Computed values

| Crystal | Case | Method | Remark | Si 2p3/2 core ionization energy (relative to the vacuum level of the surface with no adsorbate, calibrated using one experimental peak) [eV] | Si 2p3/2 core-level shift with respect to the substrate line [eV] | Screening component of the substrate-referenced silicon 2p3/2 binding-energy shift [eV] |
|---|---|---|---|---|---|---|
| Si(100)-(2×1) with the dangling bond of every dimer atom saturated by one F | surface Si atom (bonded to 3 Si, and to N of the adsorbate; 1.4 Å below the adsorbate-free surface's top heavy atom) beside reacted HfCp(NMe2)3 (split into C9H17FHfN2 (with F from the slab, with no bond to the surface) and C2H6N (on Si)), θ = 0.85 nm⁻² | r²SCAN ΔSCF on r²SCAN+rVV10 geometries | its lab check passed, but had no case like this; other products may be lower; less sure, as electrons probably drifted into a level that the hole pulls down | 106.03 | 0.48 | 0.41 |